DFT results

| Formula | Symmetry | Method | Result |
|---|---|---|---|
| PtNiFe₄ | Pmmm, no. 47 | r2SCAN | resistivity times mean free path along worst axis 12.0 ×10⁻¹⁶ Ω m²; spin polarisation of current 65 % |
| Ni₉Mg₂P₃ | C2/c, no. 15 | r2SCAN | resistivity times mean free path along worst axis 30.8 ×10⁻¹⁶ Ω m² |